First-principles data

Q: What does r²SCAN give for MnPd6Sb [P4/mmm] (remark: the magnetic order is undecided)?
A: The magnetic moment per atom is 0.0 Bohr magnetons per atom.

Task: estimate the r²SCAN result for cubic Cs2VCl6 [Fm-3m, no. 225].
Answer: magnetic moment per atom 0.0 Bohr magnetons per atom

Q: What does r²SCANh give for scheelite-type europium(II) molybdate?
A: The magnetic moment per atom is 1.2 Bohr magnetons per atom.

Q: What does r²SCAN give for triclinic GaS2 [P-1, no. 2]?
A: The magnetic moment per atom is 0.0 Bohr magnetons per atom.